trigonal AuPAs in P3m1 by SevenNet-l3i5 (machine-learned potential) => softest optical mode frequency at q = 0 (negative if unstable) -143.3 cm^-1
Ba3Bi2O5Se in P4/mmm, on the lattice of Ba3In2O5Se by r2SCAN => softest optical mode frequency at q = 0 (negative if unstable) 35.38 cm^-1
monoclinic ordered AuBr₁.₅Cl₀.₅ in Pm by rVV10 => softest optical mode frequency at q = 0 (negative if unstable) 19.50 cm^-1
monoclinic TaLaBa₂O₆ in C2/m, under 2.5 GPa pressure by HSE06 => softest optical mode frequency at q = 0 (negative if unstable) 66.35 cm^-1
trigonal PbSn₂Si in P3m1, under 1.5 GPa pressure by r2SCAN => softest optical mode frequency at q = 0 (negative if unstable) 21.44 cm^-1
La2MnCoSi6 in Amm2, -1.5% biaxial strain in the (001) plane by MACE-MPA-0 (machine-learned potential) => softest optical mode frequency at q = 0 (negative if unstable) 97.28 cm^-1
CaMgGa3 in I-4m2 by r2SCAN (remark: doubtful) => softest optical mode frequency at q = 0 (negative if unstable) 93.66 cm^-1
MnCo2Ge in Fm-3m, at 2.5 GPa by HISS (remark: doubtful) => softest optical mode frequency at q = 0 (negative if unstable) 178.4 cm^-1
trigonal MgCa₂Se₃ in P3̄m1 by PBEsol => softest optical mode frequency at q = 0 (negative if unstable) 91.61 cm^-1, ε∞ (isotropic average) 6.131, orientation-averaged phonon thermal conductivity at 300 K 6.436 W/m·K, phonon thermal conductivity perpendicular to the c-axis at 300 K 6.067 W/m·K, κL along the c axis at 300 K 7.174 W/m·K, mean phonon thermal conductivity κph at 300 K, excluding phonon-isotope scattering 6.726 W/m·K
tetragonal AlMgBa in I4/mmm, [110] axis strained uniaxially by -2% by r2SCAN => softest optical mode frequency at q = 0 (negative if unstable) 68.19 cm^-1
cubic HfCd₆O₈ in Fm3̄m by r2SCAN => softest optical mode frequency at q = 0 (negative if unstable) 56.26 cm^-1, birefringence (ne − no) 0.000
cubic AlOsMoLi in F4̄3m, biaxially strained by +2.4% in the (001) plane by PBEsol => softest optical mode frequency at q = 0 (negative if unstable) 174.8 cm^-1